Calculated properties

GeMgS2 (space group P4/mmm, No. 123) by PET-OMat-S (machine-learned potential) => K0 68 GPa
ordered Hg0.2Zn0.8S0.4Te0.6 (space group Cm, No. 8) by PET-OMAD-S (machine-learned potential) => K0 54 GPa
AsGaInN (space group Pmm2, No. 25) by MACE-MPA-0 (machine-learned potential) (remark: doubtful: it relaxed to a cell whose proportions differ from the given one's by over 8%) => K0 74 GPa
O8SnSr6 (space group Fm-3m, No. 225) by N12 => K0 91 GPa
Be5Cd2S7 (space group R3m, No. 160) by PET-OMat-S (machine-learned potential) => K0 74 GPa
AuCu3Mg2 (space group R-3m, No. 166) by EAM (force field) (remark: doubtful: it relaxed to a cell whose proportions differ from the given one's by over 8%) => K0 102 GPa
AgBr2FeI2 (space group C2, No. 5) by MACE-MPA-0 (machine-learned potential) (remark: doubtful: it relaxed to a cell whose proportions differ from the given one's by over 8%) => K0 6 GPa
CdCu2PbS3Te (space group Cm, No. 8) by GGA-PBEsol => K0 62 GPa
NbNiMo4 (space group Cmmm), on the lattice of NbWMo4 by r²SCAN => K0 187 GPa
ordered Cd0.6Zn0.4S0.2Te0.8 (space group Cm, No. 8) by PET-OMAD-S (machine-learned potential) => K0 46 GPa
CoCu2In2PtZr2 (space group P-4m2, No. 115), in the unit cell of Zr2CoPtCu2Al2 by MACE-MPA-0 (machine-learned potential) => K0 236 GPa
Ag2AlCa2Sn3 (space group Cm, No. 8), under 0.5 GPa pressure by r²SCAN => K0 58 GPa
CoMnNbPt (space group Pmmm, No. 47) by LDA => K0 266 GPa
CoRu8 (space group I4/mmm, No. 139) by GFN1-xTB (tight binding) => K0 217 GPa
Br4C6F8N2O6 (space group P-1, No. 2) by rVV10 => K0 9 GPa
C2Hf3NbSi2 (space group P3m1, No. 156) by PET-OMat-S (machine-learned potential) => K0 170 GPa
AsLaSbY (space group R3m, No. 160) by MACE-MPA-0 (machine-learned potential) => K0 60 GPa
ZrCu4Cd (space group F-43m) by PET-OMat-S (machine-learned potential) => K0 118 GPa
CrPd6Pt (space group P4/mmm, No. 123) by r²SCAN => K0 185 GPa
FePd8 (space group I4/mmm, No. 139) by SevenNet-l3i5 (machine-learned potential) => K0 156 GPa
ordered Cs1.5K0.5AgP (space group Pm, No. 6) by HSE => K0 18 GPa
CdGeLi2S3Se (space group Cm, No. 8) by HSE => K0 42 GPa
Sr4CuAuAs2 (space group P4/mmm) by r²SCAN => K0 44 GPa
MgPb2S5Sn2 (space group R-3m, No. 166) by PET-OMAD-S (machine-learned potential) => K0 59 GPa
CsLaSeTe (space group R3m, No. 160) by HSE => K0 29 GPa
BaAl2Ti2O8 (space group P-3) by SevenNet-l3i5 (machine-learned potential) => K0 67 GPa
ordered In1.5Ga1.5NAs2 (space group P3m1, No. 156) by PET-MAD-S 1.6 (machine-learned potential) => K0 78 GPa
At2Cl2Cs2Pb (space group I4/mmm, No. 139) by r²SCAN => K0 14 GPa
NaCl-type AsIn, in the unit cell of InP by GGA-PBEsol => K0 118 GPa; vs experiment: AsIn (rock-salt, Fm-3m): bulk modulus = 40.6 GPa (high-pressure phase, extrapolated to zero pressure, EDXD)
ordered WMn2Ge0.5Si0.5 (space group P4/mmm, No. 123) by r²SCAN => K0 275 GPa
HRbSe (space group P21/m, No. 11) by HSE => K0 11 GPa
Br3Rb2Tl (space group Immm, No. 71), in the unit cell of K2TlBr3 by r²SCAN => K0 24 GPa